## transition state of the gas-phase ligand exchange SiH2Br2 + SiH4 → SiH3Br + SiH3Br, singlet path
ωB97X-D3(BJ) results
d(Si–Br) of the forming bond: 2.66 Å
MBO(Si···Br) for the bond being formed: 0.49